DFT (r2SCAN) predicts that Ba2Mg12Ag5 (R-3m, No. 166) has a width of the hyperbolic region of 0.00 eV and an average interband ε₂ between 800 and 2500 nm of 58.
r2SCAN+rVV10 gives BaSrGa (I4mm) a width of the hyperbolic region of 0.00 eV and an average interband ε₂ between 800 and 2500 nm of 29.